Cd2Fe3Si [#166]
functional: r2SCAN meta-GGA
DOS within ~0.2 eV of EF: 0.545 states/eV per atom
spin polarization ratio near the Fermi energy: -41.61 %
maximum local spin moment: 2.662 μB

BaCoPtP2 [I-4m2], on the lattice of BaCoNiP2
functional: DFT (PBEsol)
net magnetic moment μ: 0.1 μ_B/atom

LaTiPt2Zn [#119], +0.75% biaxial strain parallel to (100)
functional: r2SCAN meta-GGA
DOS within ~0.2 eV of EF: 0.998 states/eV per atom
energy relative to the unstrained structure: 0.285 meV per atom
half-trace of the in-plane stress tensor (compression negative): 0.429 GPa

CsLiCdTe2 [I-4m2]
functional: TM
me*: 0.19 m₀